Computed values

At the r2SCAN level, Li2BaSiS4 (space group I-42m) shows a mean electron mass of 0.44 electron masses.
At the r2SCAN level, MgCd3O4 (space group Cmmm) shows a lattice constant a of 6.524 Å, a lattice constant b of 9.218 Å, a lattice constant c of 3.245 Å, a density of 7.242 g/cm³, a mean distance to the nearest neighbour of 2.248 Å and a mean distance from Cd to its 6 nearest neighbours of 2.336 Å.